Calculated properties

LDA run on trigonal Si2CGe (P3m1), (0001) in-plane biaxial strain of +1%, no out-of-plane cell relaxation finished: electronic density of states near the Fermi level (within about 0.4 eV) = 0.226 states/eV per atom
SCAN run on cubic perovskite strontium stannate finished: lowest ω_opt(Γ) (< 0 if imaginary) = 77.49 1/cm
HSE06 run on rhombohedral Li4MnCo3O8 (R-3m), -1% (0001) biaxial strain finished: calculated VBM–CBM gap = 0.0 eV
r2SCAN run on monoclinic Ge2Ga2Te5 (Cm) finished: electronic density of states near the Fermi level (within about 0.2 eV) = 0.266 states/eV per atom
PBE run on vanadium pentoxide, isolated sheet, biaxial strain ε∥ = +0.75% finished: E(ε) − E(0) = 0.744 meV atom⁻¹, mean in-plane 2D stress (positive = tensile) = 1.093 N/m
WC run on rhombohedral Be2Zn3S3Se2 (R3m) (remark: doubtful) finished: C44 = 32.82 GPa
PBEsol run on orthorhombic La2NCl3 (Ibam) finished: volume per atom = 24 Å^3/atom
PBE run on tetragonal ordered CdS0.5Te0.5 (P4/mmm) finished: volume per atom = 25 Å^3/atom